Calculated properties

Sr/Nb co-doped tetragonal HfO2 (P42/nmc) with 3.12% Sr and 6.25% Nb on the cation sites (zero pressure, one Hf29Nb2SrO64 SQS) was studied in r²SCAN+rVV10 (remark: the tetragonal cell is distorted, and is tetragonal only on average), where its mean Bader charge of Nb equals 2.87 e, its mean Bader charge of Hf equals 2.74 e, its mean Bader charge of Sr equals 1.59 e and its mean Bader charge of O equals -1.36 e.